DFT results

## Sr2CaF6 (P-3m1), (11-20) surface, 5.9 Å film
PET-MAD-S 1.6+D3(BJ) (machine-learned potential) results
surface formation energy: 0.79 J m-2

## rosiaite-type calcium metaantimonate, (11-20) facet, 7.9-Å-thick slab
DFT (PBEsol) results
surface formation energy: 1.37 J m-2

## layered LiTiO2 (R-3m), (11-20) surface, 5.8 Å film
MACE-MPA-0 (machine-learned potential) results
surface formation energy: 1.20 J m-2

## I1 Li1 Ni1 O6 (No. 149), (11-20) facet, 7.5-Å-thick slab
DFT (PBE) results
surface formation energy: 1.24 J m-2

## intermetallic AgCuAl (No. 107), (100) facet, 14.2-Å-thick slab
MACE-MPA-0 (machine-learned potential) results
surface formation energy: 1.18 J m-2

## Ti2Ag (I4/mmm), (110) surface, 4.0 Å film
PET-OMAD-S (machine-learned potential) results
surface formation energy: 1.76 J m-2

## intermetallic RuAl2 (No. 139), (110) facet, 8.9-Å-thick slab
MACE-MPA-0 (machine-learned potential) results
surface formation energy: 1.42 J m-2

## Li1 Sb1 Te2 (No. 164), (10-10) facet, 7.4-Å-thick slab
optB88-vdW results
surface formation energy: 0.36 J m-2

## Al2 As1 Ga1 P2 (No. 44), (010) facet, 5.9-Å-thick slab
DFT (PBE) results
surface formation energy: 0.82 J m-2

## CuPt-ordered Ga2AsSb (R3m), (11-20) surface, 6.3 Å film
DFT (r2SCAN) results
remark: doubtful: it includes the strain energy of another functional's geometry
surface formation energy: 0.61 J m-2

## Al5P3As2 (Imm2), (100) surface, 4.0 Å film
PET-OMat-S (machine-learned potential) results
surface formation energy: 0.64 J m-2

## Ga2PAs (P-4m2), (100) surface, 13.7 Å film
PBEsol+D3 results
remark: doubtful: it includes the strain energy of another functional's geometry
surface formation energy: 0.98 J m-2

## B1 lithium chloride, (110) facet, 14.6-Å-thick slab
PBE+D3(BJ) results
remark: doubtful: it includes the strain energy of another functional's geometry
surface formation energy: 0.52 J m-2

## Al3 Ga2 P1 Sb4 (No. 160), (11-20) facet, 6.4-Å-thick slab
PET-OMat-S (machine-learned potential) results
surface formation energy: 0.51 J m-2

## C54-titanium disilicide, (010) facet, 6.1-Å-thick slab
DFT (PBE) results
remark: doubtful: it includes the strain energy of another functional's geometry
surface formation energy: 1.88 J m-2

## strontianite (SrCO3) (Pnma), (001) surface, 8.4 Å film
PBEsol+D3(BJ) results
remark: doubtful: it includes the strain energy of another functional's geometry
surface formation energy: 0.98 J m-2

## S3 Se1 Zn4 (No. 156), (11-20) facet, 3.8-Å-thick slab
PBE+D3 results
remark: doubtful: it includes the strain energy of another functional's geometry
surface formation energy: 0.53 J m-2

## TiMnZnPb (Pmm2), (110) surface, 9.4 Å film
DFT (PBEsol) results
remark: doubtful
surface formation energy: 0.76 J m-2

## HfZrO4 (HZO) (No. 59), (010) facet, 7.1-Å-thick slab
DFT (PBE) results
remark: doubtful: it includes the strain energy of another functional's geometry
surface formation energy: 0.94 J m-2

## B2 BeNi, (110) facet, 5.5-Å-thick slab
vdW-DF-cx results
remark: doubtful: it includes the strain energy of another functional's geometry
surface formation energy: 3.02 J m-2

## Fe2PtNi (Pmmm), (110) surface, 6.4 Å film
WC results
remark: doubtful: it includes the strain energy of another functional's geometry
surface formation energy: 2.40 J m-2

## ZrN (zirconium nitride) (No. 194), (10-10) facet, 8.2-Å-thick slab
DFT (r2SCAN) results
remark: doubtful: it includes the strain energy of another functional's geometry
surface formation energy: 1.69 J m-2

## Ge1 Mo2 Si1 (No. 4), (100) facet, 9.9-Å-thick slab
DFT (PBE) results
surface formation energy: 1.81 J m-2

## CrB-type niobium monoboride, (001) facet, 7.9-Å-thick slab
MACE-MPA-0 (machine-learned potential) results
surface formation energy: 2.90 J m-2